Calculated properties

According to Boltzmann transport at a constant relaxation time (r²SCAN's bands fitted to HSE06's, with spin-orbit coupling), the calcium nickel oxide Ca2NiO4 (#55) (temperature: 600, bands: hse06, doping: 21) has a thermoelectric power for 10²¹ holes/cm³ at 600 K assuming a constant relaxation time of 182 μV K⁻¹, a hole conductivity effective mass at p = 10²¹ cm⁻³ and 600 K of 3.76 m_0, a Fermi surface complexity factor at a hole concentration of 10²¹ cm⁻³ and 600 K of 1.1, a p-type PF_max (600 K, τ = 10 fs) of 24.9 μW/(cm K²), a peak thermoelectric power factor (PF) for holes along the most favourable axis at 600 K with a constant relaxation time of 10 fs of 47.2 μW/(cm K²) and a ratio of the maximum p-type power factor along the best axis to the worst-axis power factor at the same carrier concentration and 600 K of 4.8.
At the Boltzmann transport at a constant relaxation time (r²SCAN's bands fitted to HSE06's, with spin-orbit coupling) level, CuScOSe (P4/nmm) (temperature: 600, bands: hse06, doping: 21) shows a thermoelectric power for 10²¹ holes/cm³ at 600 K assuming a constant relaxation time of 135 μV K⁻¹, a hole conductivity effective mass at p = 10²¹ cm⁻³ and 600 K of 0.81 m_0, a Fermi surface complexity factor at a hole concentration of 10²¹ cm⁻³ and 600 K of 5.8, a p-type PF_max (600 K, τ = 10 fs) of 64.1 μW/(cm K²), a peak thermoelectric power factor (PF) for holes along the most favourable axis at 600 K with a constant relaxation time of 10 fs of 95.9 μW/(cm K²) and a ratio of the maximum p-type power factor along the best axis to the worst-axis power factor at the same carrier concentration and 600 K of 34.3.
At the Boltzmann transport at a constant relaxation time (r²SCAN's bands fitted to HSE06's, with spin-orbit coupling) level, full-Heusler Fe2TiGe (#225) (temperature: 600, bands: hse06, doping: 21) shows a thermoelectric power for 10²¹ holes/cm³ at 600 K assuming a constant relaxation time of 76 μV K⁻¹, a hole conductivity effective mass at p = 10²¹ cm⁻³ and 600 K of 0.68 m_0, a Fermi surface complexity factor at a hole concentration of 10²¹ cm⁻³ and 600 K of 2.7, a p-type PF_max (600 K, τ = 10 fs) of 25.6 μW/(cm K²), a peak thermoelectric power factor (PF) for holes along the most favourable axis at 600 K with a constant relaxation time of 10 fs of 25.6 μW/(cm K²) and a ratio of the maximum p-type power factor along the best axis to the worst-axis power factor at the same carrier concentration and 600 K of 1.0.
According to Boltzmann transport at a constant relaxation time (r²SCAN's bands fitted to HSE06's, with spin-orbit coupling), the silver copper oxide AgCu3O2 (#214) (temperature: 600, bands: hse06, doping: 21) has a thermoelectric power for 10²¹ holes/cm³ at 600 K assuming a constant relaxation time of 152 μV K⁻¹, a hole conductivity effective mass at p = 10²¹ cm⁻³ and 600 K of 3.02 m_0, a Fermi surface complexity factor at a hole concentration of 10²¹ cm⁻³ and 600 K of 1.1, a p-type PF_max (600 K, τ = 10 fs) of 21.7 μW/(cm K²), a peak thermoelectric power factor (PF) for holes along the most favourable axis at 600 K with a constant relaxation time of 10 fs of 21.7 μW/(cm K²) and a ratio of the maximum p-type power factor along the best axis to the worst-axis power factor at the same carrier concentration and 600 K of 1.0.
According to Boltzmann transport at a constant relaxation time (r²SCAN's bands fitted to HSE06's, with spin-orbit coupling), the sodium copper oxide NaCuO (#67) (temperature: 600, bands: hse06, doping: 21) has a thermoelectric power for 10²¹ holes/cm³ at 600 K assuming a constant relaxation time of 82 μV K⁻¹, a hole conductivity effective mass at p = 10²¹ cm⁻³ and 600 K of 1.15 m_0, a Fermi surface complexity factor at a hole concentration of 10²¹ cm⁻³ and 600 K of 1.4, a p-type PF_max (600 K, τ = 10 fs) of 19.8 μW/(cm K²), a peak thermoelectric power factor (PF) for holes along the most favourable axis at 600 K with a constant relaxation time of 10 fs of 44.7 μW/(cm K²) and a ratio of the maximum p-type power factor along the best axis to the worst-axis power factor at the same carrier concentration and 600 K of 34.1.
At the Boltzmann transport at a constant relaxation time (r²SCAN's bands fitted to HSE06's, with spin-orbit coupling) level, TiS2 (Cmce) (temperature: 600, bands: hse06, doping: 21) shows a thermoelectric power for 10²¹ holes/cm³ at 600 K assuming a constant relaxation time of 52 μV K⁻¹, a hole conductivity effective mass at p = 10²¹ cm⁻³ and 600 K of 0.45 m_0, a Fermi surface complexity factor at a hole concentration of 10²¹ cm⁻³ and 600 K of 2.7, a p-type PF_max (600 K, τ = 10 fs) of 25.8 μW/(cm K²), a peak thermoelectric power factor (PF) for holes along the most favourable axis at 600 K with a constant relaxation time of 10 fs of 40.4 μW/(cm K²) and a ratio of the maximum p-type power factor along the best axis to the worst-axis power factor at the same carrier concentration and 600 K of 13.5.
At the Boltzmann transport at a constant relaxation time (r²SCAN's bands fitted to HSE06's, with spin-orbit coupling) level, the potassium copper oxide KCuO (#63) (temperature: 600, bands: hse06, doping: 21) shows a thermoelectric power for 10²¹ holes/cm³ at 600 K assuming a constant relaxation time of 145 μV K⁻¹, a hole conductivity effective mass at p = 10²¹ cm⁻³ and 600 K of 0.99 m_0, a Fermi surface complexity factor at a hole concentration of 10²¹ cm⁻³ and 600 K of 5.0, a p-type PF_max (600 K, τ = 10 fs) of 64.1 μW/(cm K²), a peak thermoelectric power factor (PF) for holes along the most favourable axis at 600 K with a constant relaxation time of 10 fs of 192.3 μW/(cm K²) and a ratio of the maximum p-type power factor along the best axis to the worst-axis power factor at the same carrier concentration and 600 K of 1000.